Calculated properties

Task: estimate the r²SCAN result for Ge solute at the Σ5(210)[001] STGB in fcc Ir (ground-state solute position, one solute per 0.83 nm² of boundary).
Answer: shortest Ge-Ir distance from the solute 2.37 Å, Bader charge of the Ge solute 0.70 e and V_Vor(Ge solute) 15.0 Å^3